Computed values

Q: What does r2SCAN-D4//ωB97X-D3(BJ) give for the gas-phase ligand exchange SiH2I2 + Al(N(CH3)2)3 → SiH2IN(CH3)2 + Al(N(CH3)2)2I (remark: not checked against measurements)?
A: The H(TS) − H(separated reactants) at 298 K on the singlet (S = 0) surface is 1.1 kJ mol⁻¹.

Task: estimate the PBE0-D3(BJ)/SMD//B3LYP-D4 result for Si-N bond breaking by H3PO4(aq) plus H3O⁺(aq) in SiCN modeled as a Si(CH3)(NH2)2-NHSiH3 cluster (associative route in 1 M pre-associated etchant with 3 extra explicit solvent waters) (remark: this method missed its lab check).
Answer: relative Gibbs energy of the post-reaction complex (25 °C, separated reactants as zero) -90.3 kJ mol⁻¹

Q: What does r2SCAN molecular dynamics give for the recoil ejection of OSiF3 from the surface of α-cristobalite SiO2(101) with 4.9 F per nm², then modified (O replaced by 2 F: 3.7 per nm²) (COM kick to OSiF3 along the outward normal, E_recoil = 13.1 eV, 1 O-Si bond to slab, group's O at depth 2.54 Å from topmost atom, A_cell = 1.63 nm², T = 0 K, one run)?
A: The ΔE_pot at 11.96 fs is 1.66 eV, the ΔE_pot at 22.94 fs is 3.59 eV, the ΔE_pot at 37.41 fs is 6.51 eV, the ΔE_pot at 53.76 fs is 8.49 eV, the ΔE_pot at 80.18 fs is 8.05 eV and the ΔE_pot at 106.7 fs is 8.55 eV.

Q: What does HSE06 ΔSCF on r2SCAN geometries give for a titanium dopant on a gallium site adjacent to an oxygen interstitial in β-Ga2O3 (C2/m, no. 12) (charge +1, on the Ga site with 6 O at 1.94 to 2.07 Å and the O site with 3 Ga at 1.84 to 1.94 Å, atom: O with 1 O at 1.50 Å, 1 Ti at 2.00 Å and 1 Ga at 2.08 Å, part of the defect) (remark: such values missed their lab check)?
A: The O 1s core-level shift with respect to the site-averaged pristine bulk value is 2.36 eV.

Q: What does r2SCAN+rVV10//rev-vdW-DF2 give for the surface step CH2C(O)CHCHCHC* + O* → CH2C(O)CCHCHC* + OH* on the (111) face of platinum (remark: the same calculation in rev-vdW-DF2 missed its lab check)?
A: The activation energy relative to the separately adsorbed reactants is 1.46 eV.

Task: estimate the r2SCAN+rVV10 result for AsH3 adsorbed on amorphous Al2O3 with 7.2 F per nm² (not dissociated, surface concentration 0.90E14 cm-2) (remark: one small patch, and a learned potential made the glass; the surface is metastable, as it has a lower form).
Answer: slab deformation energy 0.24 eV, adsorbate contribution to the deformation energy 0.07 eV, interaction energy of adsorbate and substrate frozen in their adsorbed geometries -1.01 eV, nonlocal correlation contribution to the adsorption energy (dispersion) -0.14 eV, ΔZPE of adsorption 0.06 eV and harmonic wavenumber of the highest-frequency adsorbate mode 2291 cm-1

Task: estimate the r2SCAN+rVV10//rev-vdW-DF2 result for BH3 adsorbed on N(CH3)2-precovered Mo(110) with 2.7 N(CH3)2 per nm² (1.12 nm² of surface per periodic cell) (remark: the same calculation in rev-vdW-DF2 missed its lab check on clean surfaces).
Answer: E_ads (negative if bound) -3.25 eV and E_ads − E_ads(clean surface), positive if weaker -0.07 eV

Task: estimate the LAK on r2SCAN geometries result for an O atom (bonded to 3 In and 1 Ga; 3.74 Å from the defect) at an O vacancy (charge +2; the missing O was bonded to 1 In and 2 Ga; nearest metals Ga at 2.6 Å, In at 2.7 Å, In at 2.9 Å, Ga at 2.9 Å and Ga at 3.5 Å) in amorphous In-Ga-O with In:Ga = 2:1 (remark: such values missed their lab check; a learned potential made the glass; includes a lasting rearrangement of the glass).
Answer: ¹⁷O quadrupolar coupling constant C_Q 1.82 MHz

Task: estimate the HSE06 on r2SCAN geometries result for an O atom (bonded to 1 In and 3 Zn; to 2 In and 2 Zn without the defect; 3.66 Å from the defect) at an O vacancy holding one H (charge -1; as H on metal; the missing O was bonded to 3 In; nearest metals In at 1.7 Å, In at 2.3 Å, In at 2.5 Å, In at 3.0 Å and In at 3.0 Å) in amorphous In-Zn oxide (In:Zn = 2:1) (remark: such values missed their lab check; a learned potential made the glass; the structure isn't a minimum in HSE06; it may ionize in a larger cell; metals trap two of the electrons, and in HSE06 such forms are almost never as stable as charge +1).
Answer: ¹⁷O quadrupolar coupling constant C_Q 4.21 MHz

Q: What does PBE0-D3(BJ) on r2SCAN+rVV10 geometries give for the reaction Si-OH + HBr → Si-Br + H2O of one molecule with one Si-OH bond in non-crystalline SiO2 with 1 mol of OH per 6 mol of Si (simulation cell Si36O75H6) (at one 1.61 Å bond selected for a low transition-state energy, attacked Si coordinated by 4 O, leaving O by 1 H and 1 Si, Si–O–H angle 125°) (remark: not checked against measurements; the glass is a bond-switching model)?
A: The ΔE(free molecule + empty glass → pre-reaction complex) is -0.17 eV.

Q: What does DD-PBE0 on r2SCAN geometries give for a single Sn interstitial in a-C:H with 36% H content (average of the lowest-energy sites of the cells) (remark: not checked against measurements; the glass is a bond-switching model; charge or spin leaves the guest in some cells; inside a band)?
A: The (+/2+) thermodynamic transition level above the valence band edge is -0.45 eV.

Task: estimate the r2SCAN+rVV10//rev-vdW-DF2 result for the reaction 13/3 Ni2Al3(s) + Ni(dmap)2(g) → 2/3 Al2O3(s) + 29/3 NiAl(s) + 2 AlN(s) + 4 C(s) + 6 CH4(g) (dmap: 1-dimethylamino-2-propoxide) (remark: this method missed its lab check, putting depositions too far uphill).
Answer: ZPE-uncorrected reaction energy (electronic energies only) -16.45 eV, Δ_rG at 200 °C, p_i = 1 bar for every gas -20.30 eV, Δ_rG at 300 °C, p_i = 1 bar for every gas -20.97 eV and Δ_rG at 400 °C, p_i = 1 bar for every gas -21.64 eV

Task: estimate the RPBE//rev-vdW-DF2 result for MoI4* → MoI3* + I* on the Si-terminated Mo3Si(110) surface with 7.4 CH3/nm² preadsorbed (1.35 nm² of surface per periodic cell) (remark: the layer has a lower arrangement that the search missed; the layer rearranges into a higher form than its reference, and a lower one may exist; any barrier to entering the layer is left out; only an estimate, as no saddle converged).
Answer: apparent activation energy relative to the gas-phase reactant 1.98 eV

Q: What does RPBE//r2SCAN+rVV10 give for the reaction O-SiH2Cl* + H2O → O-SiH2(OH)* + HCl (co-reactant's ligand exchange; following O-H* + SiH2Cl2 → O-SiH2Cl* + HCl; the grafted Si is bonded to one O of the surface) on a-InGaZnO4 surface, OH coverage 6.9 nm⁻² (cell cross-section 1.16 nm² parallel to the surface) (remark: not checked against measurements; one patch of a glass that a learned potential made)?
A: The ΔE_ads before reaction (negative if bound) is -0.24 eV and the reaction energy ΔE, separated reactants → separated products, at the most favorable site found is 0.08 eV.

Task: estimate the ωB97M-V//r2SCAN+rVV10 result for SiMe3(NMe2) adsorbed on GaN(10-10), with one F on each top Ga and one H on each top N (not dissociated, surface concentration 1.01E14 cm-2) (remark: not checked against measurements).
Answer: adsorption energy E_ads (negative = exothermic) -0.77 eV

Q: What does rev-vdW-DF2 give for the reaction Ru(cymene)(tmm)* → Ru(cyclo[C(C(CH3)2)CHCHC(CH3)CHCH])(tmm)* + H* on Ru(0001) precovered with 7.5 NH per nm² (1.59 nm² cell, cymene: p-cymene, tmm: trimethylenemethane) (remark: this method missed its lab check on clean surfaces' barriers; the layer has a lower arrangement that the search missed)?
A: The activation energy from the adsorbed reactant is 1.00 eV.

Q: What does ωB97M-V/SMD//B3LYP-D4 with 12 explicit outer waters give for [La(SO4)(H2O)8]+ (solvent: water) (capped square antiprismatic, singlet, ligand bound by 1 sulfuryl O; ligand, in any protonation state: sulfate)?
A: The summed IAO partial charge of the outer waters is 0.30 e.

Task: estimate the DFT (r2SCAN) result for m-phase ZrO2 with P21/c symmetry (in-plane lattice fixed to the polar phase's (101) plane at +2% biaxial strain, most stable orientation of this phase) (remark: not checked against measurements).
Answer: relative energy (polar Pca2_1 film = 0) 11.2 meV per formula unit

Q: What does r2SCAN+rVV10//rev-vdW-DF2 give for the surface reaction SiI2N(CH3)2_ads → N(CH3)2_ads + SiI2_ads on Mo5Si3(110), Si termination (remark: not checked against measurements)?
A: The reaction energy with each species adsorbed separately is -0.72 eV.

Q: What does DFT (r2SCAN) give for an O atom (bonded to 2 Ga; 3.20 Å from the defect) at an O vacancy with one H 2.9 Å away (charge -1; as H on metal; the missing O was bonded to 3 Ga; the metals nearest to the vacant site are Ga at 1.5 Å, Ga at 1.6 Å, Ga at 2.1 Å, Ga at 3.1 Å and Ga at 3.5 Å) in amorphous Ga-Zn-O with Ga:Zn = 5:1 (remark: such values missed their lab check; a learned potential made the glass; metals trap two of the electrons)?
A: The ¹⁷O quadrupolar coupling constant C_Q is 5.12 MHz and the η_Q is 0.60.

Task: estimate the DFT (PBEsol) result for the band of the antisymmetric Hf-O stretch of O bonded to three Hf and Mo (mixed with the Hf-O stretch of O bonded to Hf and Mo; Mo-O stretch of O bonded to three Hf and Mo; one mode per cell) at the reacting site before the step O-MoO2Cl* + H2O → O-MoO2(OH)* + HCl (earlier: MoO2Cl2 binds at O-H and loses Cl as HCl) on hydroxylated m-HfO2(-111) with 2.3 terminal and 2.3 bridging OH groups per nm² (cell covering 1.3 square nanometres).
Answer: mean bond distance of the stretching bonds 2.170 Å

Task: estimate the DFT (r2SCAN) result for an O atom (bonded to 4 In; 3.07 Å from the defect) at an O vacancy (charge +2; the missing O was bonded to 4 In; nearest metals In at 2.2 Å, In at 2.2 Å, In at 2.4 Å, In at 2.4 Å and In at 3.0 Å) in amorphous In-Zn-O with In:Zn = 5:1 (remark: such values missed their lab check; a learned potential made the glass).
Answer: ¹⁷O quadrupolar coupling constant C_Q 3.80 MHz and η_Q 0.87

Task: estimate the RPBE-D3//r2SCAN+rVV10 result for NH2 on 1 ML H-capped Ge(111) (one H atop each top Ge) (coverage 0.80 per nm², reacted: NH3 (with H from the surface, unbound)) (remark: not checked against measurements; other products may be lower).
Answer: energy change on reactive adsorption of the gas-phase molecule (negative if exothermic) -1.99 eV

Task: estimate the r2SCAN on HSE06 geometries result for a chromium dopant on a hafnium site in ordered Hf0.5Zr0.5O2 (Pc, no. 7) (polar orthorhombic phase, Hf and Zr in alternate (001) planes, charge -1, spin 3/2, about C1 symmetry, nucleus: O with 2 Zr at 2.08 to 2.21 Å, 1 Cr at 2.21 Å and 1 Hf at 2.24 Å, 2.21 Å from the atom with the most spin).
Answer: e²qQ/h for ¹⁷O -1.83 MHz and Voronoi spin population of the atom 0.018 electrons